- ScAl5N6 (P-4m2), +1.6% biaxial strain in the (110) plane, other dimensions held: r2SCAN strain energy per atom 7.159 meV per atom, ⟨σ<sub>∥</sub>⟩ (tension positive) 6.587 GPa
- Sc2 Se3 Te1 (P1), -1.5% biaxial strain in the (010) plane: r2SCAN V/N 26 Å³ per atom